Simulation summary

Crystal; Space group; Functional; Shear modulus (Hill average) [GPa]; Young's modulus (Hill average) [GPa]; Elastic constant C11 [GPa]; Elastic constant C12 [GPa]; Elastic constant C13 [GPa]
CaBGeH; P3m1, No. 156; DFT (PBEsol); 68.02; 159.1; 217.1; 36.61; 34.20